Simulation summary

We ran r2SCAN+rVV10 on PbCdCl4 (space group I41/amd) and found that its density is 5.04 g/cm^3, its E_compound − E_competing phases is 137 meV per atom and its atomisation energy per atom is 2.92 eV/atom.
We ran r2SCAN meta-GGA on IrScAs (space group P-62m, No. 189) and found that its formation energy is -1.07 eV/atom.
We ran HSE06 hybrid DFT on IrVO4 (space group I41md) and found that its computed bandgap is 0.65 eV.
We ran r2SCAN+rVV10 on CaGa2O4 (calcium gallate) (space group P2_1/m, No. 11) and found that its computed minimum direct band gap is 4.15 eV.